Simulation summary

HSE06 (partly with r2SCAN force constants) + T-matrix and Boltzmann transport run on AlN, Ti_Al, charge state q = 0, spin S = 1/2, defect density 1×10²⁰ cm⁻³ (remark: the same calculation in r2SCAN missed its lab check; leaves out scattering by the defect's spin or reorientation) finished: average phonon-defect scattering rate at 2 THz due to force-constant changes only = 0.40 ns⁻¹, average phonon-defect scattering rate at 3 THz due to force-constant changes only = 2.2 ns⁻¹, average phonon-defect scattering rate at 4 THz due to force-constant changes only = 9.1 ns⁻¹, average phonon-defect scattering rate at 6 THz due to force-constant changes only = 100 ns⁻¹, average phonon-defect scattering rate at 8 THz due to force-constant changes only = 64 ns⁻¹, average phonon-defect scattering rate at 12 THz due to force-constant changes only = 24 ns⁻¹
CCSD(T)//ωB97X-D3(BJ) run on gaseous Te(iPr)2, name: diisopropyltellurium (remark: not checked against measurements; the ion is at best metastable) finished: EA_ad (anion is a loosely bound fragment complex) = -0.10 eV, vertical photodetachment energy of the anion (loosely associated fragments) = 1.92 eV
PBEsol + Boltzmann transport with a constant mean free path run on SrHg₂In₂ in I4/mmm, geometry optimized at the r²SCAN level (remark: not checked against measurements) finished: transverse orbital magnetoresistance Δρ/ρ at Bλ = 100 T nm (averaged over three axes) = 2.2 %, transverse orbital magnetoresistance Δρ/ρ at Bλ = 1000 T nm (averaged over three axes) = 55 %, orbital magnetoresistance with field parallel to current (average of three axes, B times mean free path = 100 T nm) = 0.81 %, orbital magnetoresistance with field parallel to current (average of three axes, B times mean free path = 1000 T nm) = 14 %
HSE06 + Boltzmann transport with a constant mean free path run on FeAl₆ in Cmcm, after r2SCAN structural relaxation, unit cell with b < a < c (remark: not checked against measurements) finished: transverse orbital magnetoresistance Δρ/ρ at Bλ = 100 T nm (averaged over three axes) = 2.9 %, transverse orbital magnetoresistance Δρ/ρ at Bλ = 1000 T nm (averaged over three axes) = 77 %, orbital magnetoresistance with field parallel to current (average of three axes, B times mean free path = 100 T nm) = 1.6 %, orbital magnetoresistance with field parallel to current (average of three axes, B times mean free path = 1000 T nm) = 20 %
DFT-r2SCAN run on InGaZnO₄ in P2/m, (Vac_Ga–Si_Ga) defect complex, Ga and Zn ordered in rows, charge -2, C1 symmetry, local vibrational mode: the 4th highest of 4, mainly a stretch of O-Si finished: mode kinetic energy fraction on O at 1.68 Å from the defect's Si = 0.39, KE(defect Si)/KE(mode) = 0.31, mode kinetic energy fraction on O at 1.67 Å from the defect's Si = 0.18, mode kinetic energy fraction on O at 1.65 Å from the defect's Si = 0.04
transition-state theory on r2SCAN+rVV10 run on a-SiCN:H with 21 at.% H (modeled as Si₄₆N₃₂C₂₆H₂₈), one CH4 molecule, site: one cell's bottleneck, ring: 10 Si, 4 C, 6 N, center to nearest atom of undisturbed glass: 1.18 Å, shortest contact: H–H 1.65 Å (remark: not checked against measurements; the glass is a bond-switching model; for the intact gas, which may also react with the glass; uncertain by an order of magnitude or more; a real film may be far more permeable) finished: base-10 logarithm of the gas permeability of that cell in mol/(m·s·Pa) at 25 °C in the dilute limit = -67.1, base-10 logarithm of the gas permeability of that cell in mol/(m·s·Pa) at 200 °C in the dilute limit = -48.1, base-10 logarithm of the gas permeability of that cell in mol/(m·s·Pa) at 400 °C in the dilute limit = -38.5
DFT-r2SCAN run on MgO in Fm-3m, F on O's site next to F on O's site, in its lowest form at each charge (remark: the pair may not be bound; not checked against measurements) finished: lowest eigenvalue of the elastic dipole tensor in charge state +2, with the Fermi level at the VBM (positive for lattice expansion) = 5.5 eV, intermediate principal double-force moment of the defect (elastic dipole, positive = expansive), charge +2, Fermi level at the top of the valence band = 6.0 eV, maximum eigenvalue of the elastic dipole tensor Pij for q = +2 and EF = E_VBM (positive = expansive) = 6.4 eV
r2SCAN+rVV10 run on Ti-alloyed polar Pca2₁ HfO₂ with Ti on 6.25% of cation sites, on a (111) polar-phase template at -1% epitaxial strain, in its own energetically favored orientation, one Hf₃₀Ti₂O₆₄ quasirandom configuration finished: effective coordination number of Ti = 6.2, average length of bonds to Ti = 2.024 Å, effective coordination number of Hf = 6.8, average length of bonds to Hf = 2.122 Å, effective coordination number of O = 3.4, average length of bonds to O = 2.113 Å
B3LYP-D4/C-PCM with 12 explicit outer waters run on aqueous [Si(C3H2O4)(OH)4]²⁻, trigonal bipyramidal, singlet, ligand bound by 1 carboxyl O; ligand, in any protonation state: malonate (remark: a species often fell apart among outer waters) finished: mean Si–O_carboxyl distance = 1.960 Å, mean Si–O(hydroxo) distance = 1.686 Å, nHB donated to outer-shell waters = 2, hydrogen-bond number NHB (donor: outer waters, acceptor: solute) = 8
LAK on r2SCAN geometries run on amorphous Ga-Zn oxide (Ga:Zn = 2:1), H atom (neighbours Ga at 1.57 Å (which has 3 O), Zn at 1.88 Å (4 O); nearest O at 2.61 and 2.62 Å) at an O vacancy holding one H (charge +1; as H on metal; the missing O was bonded to 2 Ga and 1 Zn; nearest metals Ga at 1.8 Å, Zn at 2.0 Å, Ga at 2.5 Å, Zn at 3.1 Å and Ga at 3.3 Å) (remark: such values missed their lab check, which had only other elements; a learned potential made the glass) finished: ²H NMR quadrupolar coupling parameter C_Q = 0.099 MHz, ηQ = 0.04
RPBE at r2SCAN's lattice run on m-ZrO₂, (Oᵢ–Ti_Zr) defect complex, defect charge +2, C1 point symmetry finished: average distance between the defect O atom and 2 neighboring O atoms = 1.484 Å
DFT-PBEsol run on β-Si₃N₄(0001) covered with NH₂ (6.0 nm⁻²) and NH (6.0 nm⁻²), band of the symmetric C-H stretch of CH3 bonded to Si (2 modes per cell) at the reacting site after the step N-H* + SiMe3(NMe2) → N-SiMe2(NMe2)* + CH4, cell area 1.5 nm² (remark: the product may have lower forms) finished: mean length of the bonds involved in the stretch = 1.104 Å
r2SCAN ΔSCF on r2SCAN+rVV10 geometries run on α-cristobalite SiO₂(101) surface with 4.9 single silanol groups per nm², C atom (in a molecule with no bond to the surface; bonded to 2 H, N and C) of intact adsorbed (3-aminopropyl)triethoxysilane, adsorbed at an areal density of 0.61/nm² (remark: its lab check passed, but had no case like this) finished: C 1s XPS binding energy referred to the vacuum level of the surface before adsorption and calibrated to a single measured peak = 291.49 eV
r2SCAN with semicore states run on amorphous oxide with a metal composition of In:Ga:Zn = 3:1:2, In atom (bonded to 6 O at 2.13 to 2.33 Å), melt-quench model no. 1, without defects (remark: such values missed their lab check, which had only other elements; a learned potential made the glass) finished: C_Q (e²qQ/h) of ¹¹⁵In = -216 MHz
HSE06-D3(BJ)//r2SCAN+rVV10 run on amorphous HfO₂ with 6.7 OH per 100 Å² of surface, reaction [C5H7O2]* + Hf(NEtMe)4 → NEtMe* + [C5H7O2]Hf(NEtMe)3* (Hf(NEtMe)4 = tetrakis(ethylmethylamido)hafnium) at a full inhibitor layer of acetylacetone (enol) (bound by Hacac + OH* → C5H7O2* + H2O; 3.3 per nm²), less one molecule per cell,, 1.19 nm² supercell (remark: not checked against measurements; one patch of a glass that a learned potential made; other bonds change too) finished: ΔE, separated reactants → adsorbed products = 0.02 eV
HSE06 on r2SCAN+rVV10 geometries run on brookite TiO2 with 1 Be for Ti and 1 O vacancy in 8 formula units, lowest arrangement found, stress-free, space group P1 (remark: not checked against measurements; the brookite cell is partly reconstructed; the brookite cell's phonons weren't tested) finished: calculated energy gap = 4.04 eV
a mean-field microkinetic model on r2SCAN+rVV10//rev-vdW-DF2 (worse than guessing on published processes) run on Mo thermal ALD on Mo(110) with MoF₅ as the precursor and SiH₄ as the co-reactant, doses: 10 Pa for 2 s then 100 Pa for 10 s, with 5 s purges (remark: this model missed its lab check; some by-products' volatility is assumed; self-limited growth) finished: net Mo gain per ALD cycle at a substrate temperature of 300 °C = 12 atoms/nm², net Mo gain per ALD cycle at a substrate temperature of 400 °C = 14 atoms/nm²
harmonic transition-state theory on r2SCAN+rVV10//rev-vdW-DF2 run on AlF₃* → AlF₂* + F* on Al/Rh-terminated RhAl(110) (remark: the same calculation in rev-vdW-DF2 missed its lab check on barriers) finished: lg(k_fwd/s⁻¹) at 200 °C = 5.8, lg(k_fwd/s⁻¹) at 300 °C = 7.2, lg(k_fwd/s⁻¹) at 400 °C = 8.1, log10 of the reverse rate constant in s⁻¹ at 300 °C, per site at unit coverages = 11.4, log10 of the reaction probability per incident gas molecule at 300 °C = 0.0
rev-vdW-DF2 run on the reaction CH3CH(C)CH3* → CH3C(C)CH3* + H* on Al/Co-terminated CoAl(110) (remark: not checked against measurements) finished: reaction energy with each species adsorbed separately = -0.23 eV
DFT-r2SCAN run on diamond cubic Si in Fd-3m, interstitial Os, in its lowest form at each charge finished: one third of the trace of the isotropic elastic dipole tensor, Tr(P)/3, in the 0 charge state (positive if the defect expands the lattice) = 0.6 eV
transition-state theory on r2SCAN+rVV10 run on bare Ru(0001), reaction Ru(tmm)(CO)3 → C7H5O3Ru* + H* (by C-H scission; Ru(tmm)(CO)3 = tricarbonyl(trimethylenemethane)ruthenium) at a full inhibitor layer of methanethiol (bound by MeSH → CH3S* + ½ H2; 6.3 per nm²), less one molecule per cell,, 1.57 nm² cell, gas at 10 Pa (remark: not checked against measurements; an unconfirmed saddle; the inhibitors move aside, over an unknown barrier; with estimated vibrations) finished: Arrhenius activation energy referenced to the adsorbed state at 250 °C = 0.59 eV, log10 of the attempt frequency for reaction from the adsorbed state in s⁻¹ at 250 °C = 12.5, lg(k/s⁻¹) for the reaction starting from the adsorbed state, 250 °C = 6.8, log10 of the fraction of impinging molecules that react at 250 °C = -5.8
r2SCAN with semicore states run on amorphous oxide with a metal composition of In:Ga:Zn = 2:1:2, In atom (bonded to 6 O at 2.11 to 2.35 Å), melt-quench model no. 4, without defects (remark: such values missed their lab check, which had only other elements; a learned potential made the glass; the sign means little, as η is near 1) finished: C_Q (e²qQ/h) of ¹¹⁵In = 81 MHz
a collision-limit estimate on r2SCAN-D4//PBE0-D3(BJ) run on gas-phase reaction ZnCl2(thf) → ZnCl2 + THF, thf: tetrahydrofuran (remark: not checked against measurements) finished: upper bound on log10(k∞/s⁻¹) at 200 °C = 9.0, upper bound on log10(k∞/s⁻¹) at 300 °C = 10.4, upper bound on log10(k∞/s⁻¹) at 400 °C = 11.5
DFT-r2SCAN run on amorphous oxide with a metal composition of In:Ga:Zn = 5:1:6, O atom (bonded to 1 Ga and 3 Zn; 2.72 Å from the defect) at an O vacancy (charge 0; the missing O was bonded to 2 In and 1 Ga; nearest metals Ga at 1.5 Å, In at 1.8 Å, Zn at 3.2 Å, In at 3.3 Å and Zn at 3.4 Å) (remark: not checked against measurements; a learned potential made the glass; includes a lasting rearrangement of the glass; with the core hole its sign may differ) finished: initial-state O 1s core-level binding energy shift relative to the O average in the defect-free film = 0.08 eV, defect-induced initial-state shift in the O 1s binding energy of the same atom = -0.20 eV